Computed values

Within PBEsol on r2SCAN geometries, Sn diffusion via vacancies in ZrN (zirconium nitride) (No. 225) (on N's site, paired with a vacancy of N, rich limits set by the pure elements or spontaneous vacancies, ignoring other compounds) (remark: the same calculation in r2SCAN missed its lab check; diffusion in real samples may be far faster) is found to have a Zr-rich activation energy for diffusion via equilibrium vacancies of 3.01 eV and a N-rich activation energy for diffusion via equilibrium vacancies of 5.98 eV.